Simulation summary

compound  space group  method  first-neighbor distance r(C–O) [Å]  first-neighbor distance r(Tb–O) [Å]
Tb₂O₂(CO₃)  Cmcm  DFT-r2SCAN  1.27  2.29